DFT results

Within r²SCAN, diffusion of the pair of substitutional As and a vacancy on Si sites along the Σ9 (221)[1-10] symmetric tilt grain boundary in diamond-cubic Si (q = 0) (remark: not checked against measurements) is found to have an energy of segregation of the defect from the Si bulk (negative when exothermic) of -0.52 eV.